Computed values

compound & system & theory & remark & energy of segregation from the same kind of site in bulk CuAl$_{2}$ to the most stable site (negative if bound) [eV] \\
\hline
P substituting for Cu at the Σ5 (310)[001] symmetric tilt grain boundary in θ-CuAl2 & 1.1 solute atoms per nm² & r²SCAN & not checked against measurements; may include another fault beside the boundary & -0.46 \\